First-principles data

Ag1 Si1 Zr1 (space group P-6m2)
functional: PET-OMAD-S (machine-learned potential)
bulk modulus B0: 134 GPa

Sc2InAl2N5 (space group C2/m)
functional: r2SCAN meta-GGA
static dielectric constant κ: 43.7

Ga3 Mg3 Pd1 Pt2 (space group P-62m)
functional: PET-MAD-S 1.6 (machine-learned potential)
V/N: 16.9 A^3/atom

δ-AuSn (space group P63/mmc)
functional: r2SCAN meta-GGA
min. optical phonon freq. at Γ (imag. as negative): 48.96 1/cm
phonon-induced electrical resistivity parallel to the basal plane at 300 K: 10.76 μΩ·cm
c-axis ρe-ph at 300 K: 14.83 μΩ·cm
e-ph coupling constant: 0.540
mean free path le of conduction electrons at 300 K: 9.787 nm
observed: resistivity = 10 μΩ cm (nickel arsenide structure, 298 K, approximate)